Task: estimate the DFT-r2SCAN result for an O atom (bonded to 1 In, 1 Ga and 1 Zn; 3.47 Å from the defect) at an O vacancy (charge +2; the missing O was bonded to 2 In and 1 Zn; nearest metals Zn at 2.8 Å, In at 2.9 Å, Zn at 3.2 Å, In at 3.3 Å and Ga at 3.6 Å) in underdense amorphous InGaZnO$_{4}$ of density 5.53 g/cm³ (remark: such values missed their lab check; a learned potential made the glass).
Answer: ¹⁷O QCC (C_Q) 3.72 MHz and η$_{Q}$ 0.64

Task: estimate the HSE06 on r2SCAN geometries result for an O atom (bonded to 2 In and 1 Ga; 2.99 Å from the defect) at interstitial H (charge -1; as H on metal; nearest metals Ga at 1.8 Å, In at 1.9 Å, Ga at 2.8 Å, In at 3.1 Å and In at 3.3 Å) in amorphous oxide with a metal composition of In:Ga:Zn = 2:2:1 (remark: such values missed their lab check; a learned potential made the glass; usually not the lowest form at this charge).
Answer: ¹⁷O QCC (C_Q) 5.15 MHz